Calculated properties

Task: estimate the r²SCAN+rVV10 result for Hg2IBr [I4mm].
Answer: theoretical min. direct gap 2.56 eV

Q: What does HSE06 give for Cs<sub>2</sub>AgBiF<sub>6</sub> [Fm-3m]?
A: The theoretical min. direct gap is 5.17 eV.

Task: estimate the r²SCAN result for Ga<sub>16</sub>O<sub>23</sub> [R-3m].
Answer: theoretical min. direct gap 2.13 eV

Task: estimate the HSE06 result for orthorhombic BrI$_5$PdRb$_2$ [Fmm2].
Answer: theoretical min. direct gap 1.15 eV

Q: What does GGA-PBE give for PdRuF<sub>8</sub> [Imm2]?
A: The theoretical min. direct gap is 0.48 eV.

Q: What does r²SCAN give for LiScCl<sub>3</sub> [Fddd]?
A: The theoretical min. direct gap is 0.25 eV.

Q: What does HSE06 give for Bi<sub>2</sub>TeO<sub>6</sub> [R-3]?
A: The theoretical min. direct gap is 4.09 eV.

Q: What does HSE06 give for KSbP<sub>2</sub>Se<sub>6</sub> [P2<sub>1</sub>]?
A: The theoretical min. direct gap is 2.62 eV.

Q: What does HSE06 give for rhombohedral WS<sub>2</sub>?
A: The theoretical min. direct gap is 2.30 eV.
When it is measured, the smallest direct gap is 2.06 eV (3R, 77 K, A exciton transition energy, exciton binding not added).

Task: estimate the HSE06 result for Li<sub>3</sub>Zn<sub>2</sub>B<sub>2</sub>O<sub>5</sub>(BO<sub>3</sub>) [Cm].
Answer: theoretical min. direct gap 5.56 eV

Task: estimate the PBE+D3 result for (S<sub>4</sub>N<sub>4</sub>)(SF<sub>2</sub>)<sub>4</sub> [I-4].
Answer: theoretical min. direct gap 1.10 eV

Q: What does HSEsol give for Fr<sub>2</sub>PdCl<sub>4</sub> [I4/mmm]?
A: The theoretical min. direct gap is 3.51 eV, the volumetric mass density is 4.27 g/cc and the energy above the convex hull of competing phases is -34 meV/atom.

Q: What does HSE06 give for NaPF<sub>6</sub> [P2<sub>1</sub>/c]?
A: The theoretical min. direct gap is 10.09 eV.

Task: estimate the r²SCAN result for Li5NCl2 [Immm].
Answer: theoretical min. direct gap 3.03 eV

Task: estimate the HSE06 result for BeGaAsTe [P1].
Answer: theoretical min. direct gap 2.18 eV

Q: What does HSE06 give for Fr<sub>2</sub>MgSnTe<sub>4</sub> [C2/c]?
A: The theoretical min. direct gap is 1.35 eV.